{"compound": "TiWGe2Si2", "space_group": "C2", "method": "r2SCAN meta-GGA", "average distance from the W site to its 14 nearest neighbors [Å]": 2.878}
{"compound": "TiCuZn", "space_group": "P63/mmc", "method": "HSE06 hybrid DFT", "DOS near E_F (about ±0.2 eV) [states/eV per atom]": 0.468}
{"compound": "BiLiRb2", "space_group": "Cmcm, orthorhombic", "method": "HSE06 hybrid DFT", "d_max from Bi to its first coordination shell [Å]": 2.752}
{"compound": "Nb3VGa2C2", "space_group": "P3m1", "method": "r2SCAN meta-GGA", "DOS near E_F (about ±0.2 eV) [states/eV per atom]": 0.467}